{"formula": "Ar₃Hg", "sg": "P6₃/mmc", "xc": "r2SCAN+rVV10", "heat of formation [eV atom⁻¹]": 0.1}